According to HSE06, a native C interstitial in 4H-SiC [P6_3mc] (4H polytype, charge +1, spin 1/2, about C1 symmetry, nucleus: Si with 4 C at 1.83 to 1.88 Å, 2.58 Å from the atom with the most spin, mean of 2 alike) (remark: the isotropic part lacks core polarization) has a smallest-magnitude principal value of the ²⁹Si hyperfine tensor of -59.6 MHz, a ²⁹Si A-tensor principal component of second-largest magnitude of -60.4 MHz and a ²⁹Si principal hyperfine coupling constant of largest magnitude of -80.0 MHz.
According to HSE06 on r2SCAN geometries, an O atom (bonded to 2 In and 2 Zn at 2.00 to 2.32 Å) in non-crystalline In-Zn oxide of metal composition In:Zn = 1:1 (defect-free, quenched sample 2) (remark: such values missed their lab check; a learned potential made the glass) has a ¹⁷O quadrupole coupling constant (C_Q) of -2.52 MHz.